DFT results

[GGA-PBEsol] GaAs, interstitial K diffusion, path: the lowest for long-range travel, charge +1 (remark: the same calculation in r2SCAN missed its lab check): lowest principal value of the saddle's elastic dipole less the ground state's orientation average (positive if it expands the crystal) = -4.6 eV, middle principal value of the saddle's elastic dipole less the ground state's orientation average (positive if it expands the crystal) = -4.0 eV, highest principal value of the saddle's elastic dipole less the ground state's orientation average (positive if it expands the crystal) = 10.8 eV
[B2GP-PLYP-D3(BJ)//ωB97X-D3(BJ)] the gas-phase dissociative electron attachment e⁻ + LaCl2(OtBu) → LaCl(OtBu) + Cl⁻ (remark: not checked against measurements): thermochemical threshold energy at 0 K = 1.73 eV
[r2SCAN+rVV10] adsorbate-free Y2O3(111) in the bixbyite structure, O atom (bonded to C, and to Y of the surface) of intact adsorbed HCOOH, θ = 0.52 nm⁻² (remark: at best metastable, as a reacted form is lower): bond length O-C = 1.31 Å, bond length O-Y (to the surface) = 2.27 Å, height above the adsorbate-free surface's top heavy atom = 1.1 Å
[harmonic transition-state theory on optB88-vdW//rev-vdW-DF2] bond cleavage in adsorbed CH3CHCHC yielding CH2CHCHC* + H* on the Mo/Si termination of tetragonal MoSi2(110) (remark: the same calculation in rev-vdW-DF2 missed its lab check on barriers): log10 of the forward rate constant in s⁻¹ (200 °C) = 1.7, log10 of the forward rate constant in s⁻¹ (300 °C) = 3.6, log10 of the forward rate constant in s⁻¹ (400 °C) = 4.9, log10 of the backward rate constant in s⁻¹ (300 °C, per site at unit coverages) = 6.1
[PBE0-D3(BJ)//ωB97X-D3(BJ)] gas-phase dissociative electron attachment e⁻ + BCl2(hfac) → BCl(hfac)⁻ + Cl, hfac: hexafluoroacetylacetonato (remark: not checked against measurements): thermochemical threshold energy at 0 K = 0.51 eV
[r2SCAN with a full core hole] amorphous Ga-Zn-O with Ga:Zn = 1:5, O atom (neighbours Zn at 1.83 Å (which has 4 O), Zn at 1.90 Å (4 O), Zn at 1.90 Å (4 O); 3.15 Å from the defect) at an O vacancy (charge 0; the missing O was bonded to 4 Zn; nearest metals Zn at 1.4 Å, Zn at 1.9 Å, Zn at 1.9 Å, Ga at 3.3 Å and Zn at 3.5 Å), broadening width 1 eV, energies corrected to reproduce the experimental peak in ZnO (remark: not checked against measurements; a learned potential made the glass): peak cross-section of the O K-edge absorption (1st of 3 peaks) = 0.72 Mb, peak cross-section of the O K-edge absorption (2nd of 3 peaks) = 0.99 Mb, peak cross-section of the O K-edge absorption (3rd of 3 peaks) = 0.43 Mb
[GGA-PBEsol] hydrogen-terminated silicon (100)-(2×1) with one hydrogen atom at each end of every dimer, band of the C-N stretch of N bonded to C and Mo (mixed with the rock of CH3 bonded to C; skeletal bend at C bonded to three C and N; the 2nd highest in wavenumber of 3 such; one mode per cell) at the reacting site after the step Si-H* + Mo(NtBu)2(NMe2)2 → Si-Mo(NtBu)2(NMe2)* + HNMe2, cell area 1.2 nm² (remark: the product may have lower forms): mean length of the stretching bonds = 1.444 Å
[r2SCAN ΔSCF on HSE06 geometries] amorphous Hf0.5Zr0.5O2 on an amorphous SiO2 substrate, Hf atom (bonded to 6 O at 1.97 to 2.17 Å; 4.0 Å from the defect's centre; 3.3 Å into the amorphous Hf0.5Zr0.5O2 from the interface) at interstitial H (charge -1; 3.0 Å into the amorphous Hf0.5Zr0.5O2 from the interface) in a stack (remark: atoms' shifts narrowly missed their lab check; one small model of the interface; the frozen core made Hf's shifts 21% too large in test molecules): core-level Hf 4f binding-energy shift (relative to the mean line inside the amorphous Hf0.5Zr0.5O2 without the defect) = -0.35 eV
[r²SCAN] N_O near the a-Al2O3/a-In3GaZn2O8 interface, 6.9 Å into the amorphous In3GaZn2O8 from interface 1, at a site bonded to 1 Ga + 1 In + 2 Zn, Fermi level at the VBM of amorphous In3GaZn2O8, against N2 molecules and O2 molecules (remark: one site in one model; not checked against measurements): formation energy (charge 0) = 4.47 eV, formation energy (charge -1) = 4.83 eV
[RPBE on r2SCAN geometries] HfB2 [P6/mmm], Ta impurity, chemical potentials bounded by the elemental phases or spontaneous vacancy formation, competing compounds not considered (remark: the same calculation in r2SCAN missed its lab check; may not be converged with the cell's size; this route is in doubt): equilibrium activation energy of diffusion by Hf vacancies, from its most stable site (Hf-rich) = 11.02 eV, equilibrium activation energy of diffusion by Hf vacancies, from its most stable site (B-rich) = 8.09 eV
[HSE] AlN, complex formed by a N self-interstitial and Al-site Sc, charge 0, spin 1/2, about Cs symmetry, nucleus: N with 4 Al at 1.87 to 1.90 Å, 2.74 Å from the atom with the most spin, mean of 2 alike (remark: the sign means little, as η is near 1): quadrupole coupling eQVzz/h of ¹⁴N = 0.30 MHz, field-gradient asymmetry η = 0.98
[r2SCAN+rVV10 on rescaled r2SCAN geometries] RuSi [Pm-3m], Ar at a vacancy trap on the Ru sublattice, Ar adjacent to 8 Si and 6 Ru (remark: not checked against measurements; the small cell strains the interstitial, raising its energy): binding energy of interstitial Ar to the vacancy (positive if they attract, without zero-point energy) = 4.82 eV, binding energy of interstitial Ar to the vacancy (positive if they attract, with zero-point energy from r2SCAN) = 4.83 eV